Rb2BeF4 (space group Pnma, No. 62) by r²SCAN => average frequency weighted by the Rb partial VDOS 85 1/cm, average frequency weighted by the Be partial VDOS 724 1/cm, average frequency weighted by the F partial VDOS 266 1/cm
Mg2CdTe3 (space group Cc, No. 9) by r²SCAN+rVV10 => average frequency weighted by the Mg partial VDOS 228 1/cm, average frequency weighted by the Cd partial VDOS 94 1/cm, average frequency weighted by the Te partial VDOS 98 1/cm